Formula & Space group & Method & Perceptual lightness L* & a* value & Color parameter b* & Chroma C* \\
\hline
Y3Mg3Pd2Cu & P-62m & DFT-r2SCAN & 83 & -1 & 10 & 10 \\
Ba3Ni3Ga8 & Immm & DFT-r2SCAN & 77 & 1 & 6 & 6 \\
YHf5N6 & C2/m & DFT-r2SCAN & 97 & -3 & 10 & 10 \\
Ga$_3$Zn$_6$Ag$_2$ & P$\bar{1}$ & DFT-r2SCAN & 91 & 1 & 1 & 1 \\
MoW$_3$ & Cmcm & DFT-r2SCAN & 79 & -1 & 2 & 2 \\
Zn$_3$PtNi$_2$Zr$_3$ & P$\bar{6}$2m & DFT-r2SCAN & 81 & -3 & 3 & 5 \\
GaRuV$_6$ & Pm$\bar{3}$ & DFT-r2SCAN & 83 & 0.00 & 3 & 3 \\
InCuTi$_4$N$_2$ & P$\bar{6}$m2 & DFT-r2SCAN & 76 & -2 & 0.00 & 2 \\
ZnIr$_2$NiSc$_4$ & R$\bar{3}$m & DFT-r2SCAN & 68 & 5 & 7 & 8 \\
MoWCe$_2$N$_6$ & P2$_1$/c & DFT-r2SCAN & 71 & 0.00 & 1 & 1 \\
Bi$_2$RhCa & Cmcm & r2SCAN+rVV10 & 74 & 0.00 & 3 & 3 \\
YbTa2B6 & P6/mmm & DFT-r2SCAN & 76 & 2 & 0.00 & 2 \\